DFT results

- OsRuSi2 (P2_1), interstitial H atom: r2SCAN (remark: may include the filling of a band) H binding energy (one added atom) -1.17 eV
- NiFe2Na (Cmcm): r2SCAN mean atomic volume 16.5 Å^3/atom